When the (0 0 1) BaMg2(BO3)2 surface (P-1) (outermost layer a half-occupied layer of Ba, subsurface O) is calculated with DFT (r2SCAN), the surface energy per unit area is 0.64 J m-2. When the (1 0 0) CuTh2(PO4)3 surface (C2/c) (outermost layer a half-occupied layer of O, subsurface P) is calculated with DFT (r2SCAN), the surface energy per unit area is 1.06 J m-2. We ran r2SCAN+U on a (10-14)-oriented surface of mikasaite (ferric sulphate) (outermost layer O, subsurface Fe2O3) and found that its surface energy per unit area is 0.60 J m-2. We ran DFT (r2SCAN) on the (0001) BaGe3 surface (P6_3/mmc) (outermost layer BaGe3, subsurface BaGe3) and found that its surface energy per unit area is 0.37 J m-2. We ran DFT (r2SCAN) on the (1 0 0) Ni2VSn surface (C2/m) (outermost layer a half-occupied layer of Sn, subsurface Ni) and found that its surface energy per unit area is 1.65 J m-2. We ran r2SCAN+U on the (001) surface of Cs2CrH4F10 (P21/c) (ending in half a plane of F over H, half a plane of F and Cs) and found that its surface energy per unit area is 0.17 J m-2. We ran DFT (r2SCAN) on the (10-11) surface of alpha-Al2O3 (R-3c) (ending in O over Al, O and Al) and found that its surface energy per unit area is 2.44 J m-2. Experiment gives Al2O3 (R-3c) a mean surface energy of 1 J/m² (from equilibrium with liquid nickel, sessile drop). We ran DFT (r2SCAN) on the (0 1 0) Ti6SiN4 surface (Cmcm) (outermost layer 2 Ti, subsurface Si) and found that its surface energy per unit area is 2.65 J m-2. We ran DFT (r2SCAN) on a (0 1 0)-oriented surface of laffittite (AgHgAsS3) (outermost layer S, subsurface Hg) and found that its surface energy per unit area is 0.23 J m-2. When the (010) surface of Y2CoB10 (Pbam) (ending in B over B and Y) is calculated with DFT (r2SCAN), the surface energy per unit area is 2.82 J m-2. We ran DFT (r2SCAN) on the (1 0 3) LaCu2Ge2 surface (I4/mmm) (outermost layer Cu, subsurface Ge) and found that its surface energy per unit area is 1.01 J m-2. We ran r2SCAN+U on the (0 1 0) β-BaV2(P2O7)2 surface (outermost layer a half-occupied layer of Ba, subsurface O) and found that its surface energy per unit area is 0.69 J m-2. When the (1 0 0) TlBi2Cl7 surface (P-1) (outermost layer Cl, subsurface Tl (out of TlCl) and Cl) is calculated with r2SCAN+rVV10, the surface energy per unit area is 0.21 J m-2. We ran DFT (r2SCAN) on the (0 0 1) Sr6Y2Al4O15 surface (C2) (outermost layer a half-occupied layer of Sr, subsurface O) and found that its surface energy per unit area is 1.27 J m-2. We ran r2SCAN+U on the (0 1 0) CeB2O4Cl surface (P-1) (outermost layer Cl, subsurface Ce, O and O) and found that its surface energy per unit area is 0.66 J m-2. When the (0 0 1) Cu2(PO4)F surface (C2/c) (outermost layer a half-occupied layer of Cu, subsurface OF, 2 O, Cu, O, P, P, O, Cu, 2 O, OF, 2 Cu and OF) is calculated with DFT (r2SCAN), the surface energy per unit area is 0.63 J m-2.